Calculated properties

- cubic double perovskite WZnBa2O6, [110] axis strained uniaxially by -1.2%: DFT (PBEsol) wavenumber of the lowest-lying optical phonon at the Brillouin zone centre (negative if imaginary) 95.64 1/cm, mean electronic dielectric constant ε∞ 4.998, mean long-wavelength refractive index 2.236
- PbZn2 (#227): PET-OMat-S (machine-learned potential) wavenumber of the lowest-lying optical phonon at the Brillouin zone centre (negative if imaginary) 41.39 1/cm
- ScGaSi2O7 (#5): MACE-MPA-0 (machine-learned potential) wavenumber of the lowest-lying optical phonon at the Brillouin zone centre (negative if imaginary) 142.0 1/cm
- Ge3Si3N8 (R-3m): PET-MAD-S 1.6+D3(BJ) (machine-learned potential) wavenumber of the lowest-lying optical phonon at the Brillouin zone centre (negative if imaginary) 231.3 1/cm
- zinc-blende ZnSe (F-43m), -1% biaxial strain in the (001) plane: DFT (PBEsol) wavenumber of the lowest-lying optical phonon at the Brillouin zone centre (negative if imaginary) 211.5 1/cm
- VWO4 (#65): SevenNet-0 (machine-learned potential) (remark: doubtful: it relaxed to a cell whose proportions differ from the given one's by over 8%) wavenumber of the lowest-lying optical phonon at the Brillouin zone centre (negative if imaginary) 89.19 1/cm
- AlIn2As2Sb (#156), ε_biax = -2.4% in the (0001) plane: DFT (PBEsol) wavenumber of the lowest-lying optical phonon at the Brillouin zone centre (negative if imaginary) 31.20 1/cm
- Hf2TiMoO8 (P2/m): SevenNet-l3i5 (machine-learned potential) wavenumber of the lowest-lying optical phonon at the Brillouin zone centre (negative if imaginary) -242.9 1/cm
- HfC (P63mc): DFT (PBE) wavenumber of the lowest-lying optical phonon at the Brillouin zone centre (negative if imaginary) 71.33 1/cm
- NbSe2, sheet, +1% biaxial strain in its plane: GFN1-xTB (tight binding) wavenumber of the lowest-lying optical phonon at the Brillouin zone centre (negative if imaginary) 110.0 1/cm
- PbAs (P-6m2): DFT (PBEsol) wavenumber of the lowest-lying optical phonon at the Brillouin zone centre (negative if imaginary) 31.41 1/cm
- BN, sheet: DFT (PBEsol) wavenumber of the lowest-lying optical phonon at the Brillouin zone centre (negative if imaginary) 801.5 1/cm
- cubic TiSrO3, [111] axis strained uniaxially by -0.8%: PET-OMAD-S (machine-learned potential) wavenumber of the lowest-lying optical phonon at the Brillouin zone centre (negative if imaginary) -57.12 1/cm
- ZrHfGe2O8 (#119): DFT (PBE) wavenumber of the lowest-lying optical phonon at the Brillouin zone centre (negative if imaginary) 112.3 1/cm
- PbCsBr2Cl (#123), ε_biax = +2% in the (110) plane: DFT (LDA) wavenumber of the lowest-lying optical phonon at the Brillouin zone centre (negative if imaginary) -36.04 1/cm
- Cd2SeTe (#160), ε_biax = -1.2% in the (0001) plane: bond-order (force field) wavenumber of the lowest-lying optical phonon at the Brillouin zone centre (negative if imaginary) 55.41 1/cm
- Sc2MgO4 (#139): SevenNet-l3i5 (machine-learned potential) wavenumber of the lowest-lying optical phonon at the Brillouin zone centre (negative if imaginary) -211.9 1/cm
- Sc4HfZrSi2O14 (Cm): SevenNet-l3i5 (machine-learned potential) wavenumber of the lowest-lying optical phonon at the Brillouin zone centre (negative if imaginary) 71.53 1/cm
- Zn7S5Se2 (#119): PBE+D3 wavenumber of the lowest-lying optical phonon at the Brillouin zone centre (negative if imaginary) 49.75 1/cm
- PbGaCu6 (#25): PET-OMAD-S (machine-learned potential) wavenumber of the lowest-lying optical phonon at the Brillouin zone centre (negative if imaginary) 67.89 1/cm
- SnZrBa2O6 (#123): rigid-ion Morse (force field) wavenumber of the lowest-lying optical phonon at the Brillouin zone centre (negative if imaginary) 97.13 1/cm
- Cu5MgO6 (#8): MACE-MPA-0 (machine-learned potential) wavenumber of the lowest-lying optical phonon at the Brillouin zone centre (negative if imaginary) 61.73 1/cm
- 4H-ZnS, ε_biax = -3% in the (0001) plane: DFT (PBE) wavenumber of the lowest-lying optical phonon at the Brillouin zone centre (negative if imaginary) 50.60 1/cm, mean electronic dielectric constant ε∞ 5.906, mean long-wavelength refractive index 2.430, birefringence (ne − no) 0.066 [measured: unstrained ZnS (cubic, F-43m): refractive index 2.35 (at 633 nm, bulk); unstrained ZnS (phase not stated): electronic permittivity 5.14 (298 K); unstrained ZnS (wurtzite, P63mc): size of the birefringence 0.004 (single crystal, at 1400 nm)]
- SnSi3 (#156): PET-OMat-S (machine-learned potential) wavenumber of the lowest-lying optical phonon at the Brillouin zone centre (negative if imaginary) 73.94 1/cm